Simulation summary

At the r²SCAN level, CuRhLaSi2 in No. 119 shows an occupation n_3d per Cu atom of 9.7, a copper 3d band centre (filled states only, Fermi level at zero) of -3.55 eV, an occupation n_3p per Si atom of 3.0 and a silicon 3p band centre (filled states only, Fermi level at zero) of -3.30 eV.
At the r²SCAN level, Pt4InP in P4/mmm shows an E_f of -0.5 eV atom⁻¹.
According to r²SCAN+rVV10, Nb6SrRb2Cl18 in No. 148 has an E_f of -1.9 eV atom⁻¹.
According to r²SCAN+rVV10, NpMgRbTe3 in No. 63 has an average Bader volume of Rb of 30.1 Å³, an average Bader volume of Mg of 7.2 Å³, an average Bader volume of Np of 23.9 Å³ and an average Bader volume of Te of 53.0 Å³.
According to r²SCAN, Au4Ta in No. 139 has an interband contribution to ε_2 at 3 eV of 13 and an interband contribution to ε_2 at 5 eV of 5.6.
At the HSE level, LiK2AsS4 in No. 70 shows a calculated smallest direct gap of 3.06 eV and a calculated band gap with SOC of 3.03 eV.
According to r²SCAN, CaInGe in C2/m has a calcium 3d density of states at the Fermi energy per eV per calcium atom of 0.19, an indium 5s density of states at the Fermi energy per eV per indium atom of 0.090, an indium 5p density of states at the Fermi energy per eV per indium atom of 0.14, a germanium 4s density of states at the Fermi energy per eV per germanium atom of 0.037 and a germanium 4p density of states at the Fermi energy per eV per germanium atom of 0.16.
At the r²SCAN level, CsH5P2O6 in No. 15 shows a bandgap pressure coefficient α_P of 256 meV/GPa, a calculated derivative of the band gap with respect to ln V of -2.39 eV, a calculated logarithmic volume derivative of the minimum direct bandgap of -2.33 eV and an inverse volume compressibility of 9.3 GPa.
At the r²SCAN level, VPt2 in Cmcm shows an absolute local spin moment on V including SOC of 0.89 Bohr magnetons.
According to r²SCAN, Sn3AlCu4La2 in No. 115 has an occupation n_3p per Al atom of 2.3, an aluminum 3p band centre (filled states only, Fermi level at zero) of -2.89 eV, an occupation n_5s per Sn atom of 1.4, a tin 5s band centre (filled states only, Fermi level at zero) of -7.74 eV, an occupation n_5p per Sn atom of 3.1 and a tin 5p band centre (filled states only, Fermi level at zero) of -2.75 eV.
At the r²SCAN level, CaNiCuAs2 in I-4m2 (remark: metallic, and in good metals electrons carry most of the heat) shows a K/G of 2.21, a longitudinal acoustic velocity of 4.82 km s⁻¹, a transverse acoustic velocity of 2.56 km s⁻¹, an average speed of sound of 2.86 km s⁻¹, a Debye temperature θ_D of 332 K and a minimum lattice contribution to the thermal conductivity of 0.84 W/(m K).
At the r²SCAN level, LaFeSi in Pnma shows an occupation n_5d per La atom of 2.5, a lanthanum 5d band centre (filled states only, Fermi level at zero) of -2.44 eV, an occupation n_4f per La atom of 0.2, a lanthanum 4f band centre (filled states only, Fermi level at zero) of -1.69 eV, an occupation n_3d per Fe atom of 6.7 and an iron 3d band centre (filled states only, Fermi level at zero) of -2.47 eV.
According to r²SCAN, Ti3IrAl2N in Fd-3m has an interband contribution to ε_2 at 0.5 eV of 93, an interband contribution to ε_2 at 0.75 eV of 54, an interband contribution to ε_2 at 1 eV of 39, an interband contribution to ε_2 at 1.25 eV of 27, an interband contribution to ε_2 at 1.5 eV of 23 and an interband contribution to ε_2 at 2 eV of 17.
According to r²SCAN+rVV10, AgYTe2 in No. 14 has an Ag–Te nearest-neighbor distance of 2.73 Å and an Y–Te nearest-neighbor distance of 3.02 Å.
At the r²SCAN+rVV10 level, Zn2Ba3Sb2As2 in No. 12 (remark: metallic, and in good metals electrons carry most of the heat) shows a K/G of 1.65, a longitudinal acoustic velocity of 3.56 km s⁻¹, a transverse acoustic velocity of 2.06 km s⁻¹, an average speed of sound of 2.29 km s⁻¹, a Debye temperature θ_D of 218 K and a minimum lattice contribution to the thermal conductivity of 0.44 W/(m K).
According to r²SCAN+rVV10, Ir2NiSe5 in No. 63 has an E_f of -0.3 eV atom⁻¹.
At the r²SCAN shifted to the HSE06 gap level, La3Tc2O10 in C2/m shows a static refractive index n(0) of 2.78, an electronic contribution to the dielectric constant of 7.74, a refractive index at 589 nm of 2.57, a static electronic birefringence of 0.648, a birefringence value (Δn) at λ = 589 nm of 0.291 and an optical absorption edge at 1 μm⁻¹ (direct transitions only) of 1.15 eV.
At the r²SCAN+U level, TaRhMnO6 in No. 102 shows an electron effective mass for density of states calculations of 1.6 mₑ, a 300 K effective density of conduction-band states N_C of 4.8e+19 cm^-3, a gap to the next-higher conduction band in the same spin channel of 0.07 eV, a hole effective mass of 5.2 mₑ, a m_h* (DOS) of 11 mₑ and a 300 K effective density of valence-band states N_V of 8.9e+20 cm^-3.
At the r²SCAN level, Mn5Y12C15 in No. 189 shows an yttrium 4d density of states at the Fermi energy per eV per yttrium atom of 0.39, a manganese 3d density of states at the Fermi energy per eV per manganese atom of 0.57 and a carbon 2p density of states at the Fermi energy per eV per carbon atom of 0.13.
At the r²SCAN+rVV10 level, PdKRbSe2 in No. 44 shows a K NQCC (absolute value) of 2.13 MHz, a K NQR frequency ν_NQR (highest line) of 1.12 MHz, an electric field gradient V_zz at Se of -21.2 ×10²¹ V/m² and an electric field gradient asymmetry η at the selenium nucleus of 0.18.
According to r²SCAN, PtRh5 in No. 123 has a ħω_p of 8.59 eV, a √⟨v_F²⟩ of 5.40 ×10⁵ m/s, a product of electrical resistivity ρ and carrier mean free path λ of 3.84 ×10⁻¹⁶ Ω m², a minimum plasma frequency of 8.14 eV, a maximum plasma energy ħω_p of 8.80 eV and a ρ_0λ along the best axis of 3.59 ×10⁻¹⁶ Ω m².
According to r²SCAN, Zn2Ag3Cu3 in No. 38 has a real part of the dielectric function at 633 nm of -20 and an optical dielectric constant (imaginary part, 633 nm) of 5.8.
At the r²SCAN level, TiMn2Li3S6 in No. 12 shows a V/N of 17 A^3/atom.
According to r²SCAN, AlZnPt in No. 63 has a reflectivity at 450 nm of 46 %, a reflectivity at 550 nm of 42 %, a reflectivity at 633 nm of 56 % and a reflectivity at 650 nm of 61 %.
At the r²SCAN level, CsZnH3 in P21/c shows a calculated band gap of 4.0 eV.
At the r²SCAN+U shifted to the HSE06 gap level, VTa2Sr3O9 in No. 164 shows a calculated E_onset − E_g of 0.48 eV, an optical absorption edge at 10 μm⁻¹ (direct transitions only) of 2.13 eV, a direct absorption coefficient at 589 nm of 6.5 per μm and an ideal solar cell efficiency for a 0.5 μm thick absorber with direct absorption only of 16.9 %.
At the r²SCAN level, MgZrAu in P-62m shows a ⟨q_Bader⟩(Mg) of 1.53 e, a ⟨q_Bader⟩(Zr) of 1.51 e and a ⟨q_Bader⟩(Au) of -3.04 e.
At the r²SCAN+U level, VGaO3 in No. 62 shows a V NQCC (absolute value) of 5.81 MHz and a V NQR frequency ν_NQR (highest line) of 1.18 MHz.
At the r²SCAN shifted to the HSE06 gap level, RuInCu2O6 in No. 2 shows a refractive index n at 42° from [100] (λ = 589 nm) of 2.97, a n(589 nm) at 54° from the b axis of 3.15 and a n(589 nm) at 36° from c of 3.33.
At the r²SCAN shifted to the HSE06 gap level, Rb3PuF6 in P21/c shows a static refractive index n(0) of 1.44, an electronic contribution to the dielectric constant of 2.08, a refractive index at 589 nm of 1.45, a static electronic birefringence of 0.011, a birefringence value (Δn) at λ = 589 nm of 0.012 and an Abbe value of 73.
At the r²SCAN level, Cu3SF2 in No. 44 shows a wavelength of the dip in reflectivity of 440 nm and a reflectivity at the bottom of the spectral dip of 18 %.
According to r²SCAN, FeSc6Sb2 in No. 189 has an unscreened plasma energy of the conduction electrons of 1.76 eV, a smallest principal Drude plasma energy ħω_p of 1.68 eV, a ħω of the lowest plasmon of 14.86 eV, a solar absorptance of an opaque sample of 51 %, a visible light transmittance of a 10 nm film of 35 % and a spectral width of the indefinite-permittivity range of 0.00 eV.